compound & symmetry & functional & volume [Å³/atom] \\
\hline
MoPt$_2$S$_4$Te$_2$ & #12 & DFT (r2SCAN) & 23 \\